{"compound": "InZr2SiN5", "space_group": "Cm", "method": "DFT (r2SCAN)", "mass per unit volume [g cm⁻³]": 5.91, "E_compound − E_competing phases [meV atom⁻¹]": 60, "atomisation energy per atom [eV/atom]": 5.94}
{"compound": "ZrRu2O5", "space_group": "Pmn21", "method": "DFT (r2SCAN)", "maximum local magnetic moment [Bohr magnetons]": 1.14, "magnetization [T]": 0.00, "Fermi-level spin polarization magnitude [%]": 0.00}